{"compound": "Hf₃MnCu₃Be₂", "space_group": "P-62m, No. 189", "method": "GGA-PBEsol", "atomic volume [Å3/atom]": 14.0}
{"compound": "Mn13Si2I24", "space_group": "P-3", "system": "(0001) surface", "method": "r²SCAN+U+rVV10", "ionization energy [eV]": 5.59}
{"compound": "CsLuSc2Zr2N6", "space_group": "P-3m1", "method": "r²SCAN", "bulk modulus B [GPa]": 159}
{"compound": "Ni₂Pt", "space_group": "C2/c, No. 15", "method": "r²SCAN", "largest atomic magnetic moment [μB]": 0.89, "μ_0M_s [T]": 0.63, "magnitude of the spin polarization at the Fermi level [%]": 75, "magnetic energy difference ΔE = E_other − EFM (lowest-energy other order) [meV per magnetic atom]": 61}
{"compound": "ZrTiNi₆", "space_group": "P6₃/mmc, No. 194", "method": "r²SCAN", "current spin polarisation (positive for majority spin) [%]": 0.00, "lowest Drude plasma frequency in any crystal direction [eV]": 2.43, "highest Drude plasma frequency along any direction [eV]": 2.47, "resistivity × mean free path (ρλ) [10⁻¹⁶ Ω m²]": 37.3, "ρ × λ (best axis) [10⁻¹⁶ Ω m²]": 29.8, "ρ0λ along the worst transport axis [10⁻¹⁶ Ω m²]": 42.6}
{"compound": "Ag2CuSeBr2", "space_group": "Imm2", "method": "r²SCAN", "bulk modulus B [GPa]": 36}
{"compound": "Nb₂C", "space_group": "Pbcn, No. 60", "method": "r²SCAN", "atomic volume [Å3/atom]": 14.0}
{"compound": "Co₁₅IrPt₅₆", "space_group": "P-31m, No. 162", "method": "r²SCAN", "shear modulus [GPa]": 97, "Young's modulus E [GPa]": 258}
{"compound": "Sc2SnS4", "space_group": "Cmcm", "method": "r²SCAN", "ΔHf [eV atom⁻¹]": -1.67}
{"compound": "SrB2Se4", "space_group": "Cccm", "method": "HSE", "computed band gap Eg [eV]": 2.56}
{"compound": "Mg25Al2O28", "space_group": "C2/m", "method": "r²SCAN", "ΔHf [eV atom⁻¹]": -2.96}
{"compound": "RbLa₄Sb₃S₂", "space_group": "R3m, No. 160", "method": "r²SCAN+rVV10", "magnetic moment [μB/atom]": 0.00}
{"compound": "K16Cd8OTe15", "space_group": "P-1", "method": "r²SCAN+rVV10", "computed band gap Eg [eV]": 2.22}
{"compound": "ZnBe₄Se₅", "space_group": "I-4, No. 82", "method": "r²SCAN", "shear modulus [GPa]": 50, "Young's modulus E [GPa]": 123}
{"compound": "SnGe₆As₂", "space_group": "P-3m1, No. 164", "method": "r²SCAN+rVV10", "magnetic moment [μB/atom]": 0.00}
{"compound": "Ba3BiAs", "space_group": "P21/c", "method": "r²SCAN+rVV10", "shear modulus [GPa]": 12, "Young's modulus E [GPa]": 31}
{"compound": "BaBiO₂(NO₃)", "space_group": "Cm, No. 8", "system": "(13-1) slab", "method": "r²SCAN", "surface formation energy [J/m^2]": 0.40}
{"compound": "Hf3WC4", "space_group": "Pm-3m", "method": "r²SCAN", "shear modulus [GPa]": 211, "Young's modulus E [GPa]": 505}
{"compound": "BaSr₂BiI₃ (210)", "space_group": "P4/mmm, No. 123", "method": "r²SCAN", "surface formation energy [J/m^2]": 0.33}
{"compound": "Zn₂BeO₃", "space_group": "Imm2, No. 44", "method": "HSE", "computed band gap Eg [eV]": 3.56}
{"compound": "BaLa₁₁Sb₄Te₈", "space_group": "P4/mmm, No. 123", "method": "r²SCAN+rVV10", "calculated density [g/cc]": 6.33, "energy relative to the most stable decomposition products [meV per atom]": 20, "cohesive energy per atom [eV atom⁻¹]": 5.10, "D(EF) [per eV per atom]": 0.46}
{"compound": "B₄AsP₃", "space_group": "I-42m, No. 121", "method": "the study of doping limits (r²SCAN+rVV10, against HSE06's band edges)", "n-type pinning energy below the CBM [eV]": -0.37, "p-type Fermi-level pinning energy above the valence-band maximum [eV]": -0.97}
{"compound": "Ba₄Ti₂O₇(O₂)", "space_group": "P4/nmm, No. 129", "method": "r²SCAN+rVV10", "shear modulus [GPa]": 55, "Young's modulus E [GPa]": 143}
{"compound": "Ag3MgAl3S7", "space_group": "R3", "method": "r²SCAN", "magnetic moment [μB/atom]": 0.00}